| crystal | space group | case | theory | result |
|---|---|---|---|---|
| Zr4Ag(110) surface | I4/m | t_film = 15.1 Å | GGA-PBEsol | computed band gap Eg 0.00 eV |
| BaSr2Lu2O5Te | I4mm | - | BEEF-vdW | V/N 20.1 Å³/atom |
| HfPt3Se5Te3 | P3m1 | V_{Te}⁰ center (site 2 of 3), simulation box of 36 atoms | r²SCAN+D3(BJ) | D(E) averaged from about 0.4 eV below to about 0.4 eV above EF 0.361 states/eV per atom |
| Sn5Se6 | C2/m | - | rev-vdW-DF2 | formation energy -0.40 eV atom⁻¹ |
| Ti3TaAl2C2 | P3m1 | Ag substituting for Ti (site 2 of 3), 1 in 12 | r²SCAN | D(E) averaged from about 0.4 eV below to about 0.4 eV above EF 0.478 states/eV per atom |
| Ca5Ag2Cd | Fmmm | Mg_{Ag} center, site fraction 1/8 | HSE | D(E) averaged from about 0.4 eV below to about 0.4 eV above EF 0.596 states/eV per atom |
| CaFePN(100) surface | P4/nmm | t_film = 7.3 Å | HSE | total magnetic moment per atom 0.38 Bohr magnetons per atom |
| InGa2BAs4 | Cm | - | r²SCAN | formation energy -0.19 eV atom⁻¹ |